Calculated properties

- orthorhombic NbV2TiO8 (Cmm2): r²SCAN+rVV10 net magnetization 0.25 μ_B/atom
- orthorhombic CoK2Si2O6 (C222_1): r2SCAN net magnetization 0.27 μ_B/atom
- NiAs-type FeTe: PBE net magnetization 0.94 μ_B/atom
- Mn3ZnN (Pm-3m): r2SCAN (remark: not the ground state) net magnetization 1.89 μ_B/atom
- orthorhombic WV3S8 (Imm2): PBE+D3(BJ) net magnetization 0.14 μ_B/atom
- orthorhombic MnCrTe2 (Pmma), relaxed from Pmma: PBE net magnetization 1.93 μ_B/atom
- orthorhombic Fe3C (Pnma), ε_biax = +0.75% in the (100) plane: LDA net magnetization 1.35 μ_B/atom [experimental value: unstrained Fe3C (cementite, Pnma): saturation moment per atom 1.2 μB (291 K, average per Fe atom at 18 C)]
- tetragonal CuCo2 (I4/mcm): SCAN net magnetization 1.24 μ_B/atom